DFT results

Q: What does scalar-relativistic r²SCAN give for the Re–Ir pair (neutral atoms, isolated) (lowest electronic state found, head-on collision, by centre-of-mass energy) (remark: not checked against measurements; lacks spin-orbit coupling, which matters here)?
A: The r_min(E = 1 eV) is 1.755 angstrom, the r_min(E = 3 eV) is 1.704 angstrom, the r_min(E = 10 eV) is 1.590 angstrom, the r_min(E = 30 eV) is 1.430 angstrom and the r_min(E = 100 eV) is 1.211 angstrom.

Task: estimate the scalar-relativistic r²SCAN result for the Lu–Pb pair (neutral atoms, isolated) (lowest electronic state found, head-on collision, by centre-of-mass energy) (remark: not checked against measurements).
Answer: r_min(E = 300 eV) 1.021 angstrom, r_min(E = 1000 eV) 0.777 angstrom and r_min(E = 3000 eV) 0.587 angstrom